Simulation summary

| compound | space group | system | functional | result |
|---|---|---|---|---|
| thortveitite-type yttrium disilicate | - | [010], [100] shear strain component = +2.25% | SevenNet-l3i5 (machine-learned potential) | energy relative to the unstrained cell 1.038 meV/atom; shear stress 1.102 GPa |
| HfNb₂CN₂ | Imm2 | [010] axis strained uniaxially by -2.4% | PET-MAD-S 1.6 (machine-learned potential) | energy relative to the unstrained cell 12.47 meV/atom; uniaxial stress, positive in tension -15.20 GPa |
| PbAl₂S₄ | Cccm | biaxially strained by -1% in the (001) plane | PET-OMat-S (machine-learned potential) | energy relative to the unstrained cell 1.269 meV/atom; mean in-plane stress, positive in tension -0.880 GPa |
| monoclinic potassium hexachlorostannate | - | biaxially strained by +0.8% in the (010) plane | PET-OMat-S (machine-learned potential) | energy relative to the unstrained cell 0.136 meV/atom; mean in-plane stress, positive in tension 0.087 GPa |
| In₆PNAs₄ | Pmm2 | biaxially strained by +2.4% in the (001) plane | PBEsol | energy relative to the unstrained cell 6.687 meV/atom; mean in-plane stress, positive in tension 1.767 GPa |
| Ge5Si3 | Cm | -4.5% biaxial strain in the (001) plane | Tersoff (force field) | energy relative to the unstrained cell 51.37 meV/atom; mean in-plane stress, positive in tension -8.804 GPa |
| polarite (BiPd) | - | biaxially strained by -0.5% in the (001) plane | PET-OMAD-S (machine-learned potential) | energy relative to the unstrained cell 0.367 meV/atom; mean in-plane stress, positive in tension -0.535 GPa |
| PtAg | P6̄m2 | [0001] axis strained uniaxially by +0.75% | PET-OMat-S (machine-learned potential) | energy relative to the unstrained cell 0.527 meV/atom; uniaxial stress, positive in tension 1.419 GPa |
| CrTi5ZrN7 | I4mm | +1.2% shear strain between [001] and [100] | MACE-MPA-0 (machine-learned potential) | energy relative to the unstrained cell 0.414 meV/atom; shear stress 1.110 GPa |
| dicopper antimonide (Cu₂Sb) | P4/nmm | (001)-plane biaxial strain: +1.5%, cell clamped out of plane | PET-OMAD-S (machine-learned potential) | energy relative to the unstrained cell 4.198 meV/atom; mean in-plane stress, positive in tension 2.725 GPa |
| ordered Hg₀.₅Zn₀.₅Se₀.₅Te₀.₅ | R3m | biaxially strained by -2% in the (101̄0) plane | r2SCAN | energy relative to the unstrained cell 6.204 meV/atom; mean in-plane stress, positive in tension -1.681 GPa |
| Ba₂ZrPbO₆ | Fm3̄m | (111)-plane biaxial strain: +1.5%, cell clamped out of plane | r2SCAN | energy relative to the unstrained cell 6.372 meV/atom; mean in-plane stress, positive in tension 4.725 GPa |
| ordered Ge₀.₂₅Si₀.₇₅ | P3m1 | biaxially strained by +2% in the (101̄0) plane | r2SCAN | energy relative to the unstrained cell 10.85 meV/atom; mean in-plane stress, positive in tension 4.025 GPa |
| Cu₂ZnHfS₄ | I4̄ | [110] axis strained uniaxially by +1% | PET-OMAD-S (machine-learned potential) | energy relative to the unstrained cell 0.296 meV/atom; uniaxial stress, positive in tension 0.549 GPa |
| Si₃GeSn₂ | I4̄m2 | [001], [110] shear strain component = +6.75% | GFN1-xTB (tight binding) | energy relative to the unstrained cell 11.52 meV/atom; shear stress 1.944 GPa |
| wurtzite aluminum phosphide | - | [112̄0], [0001] shear strain component = +2.25% | PBEsol | energy relative to the unstrained cell 1.159 meV/atom; shear stress 0.806 GPa |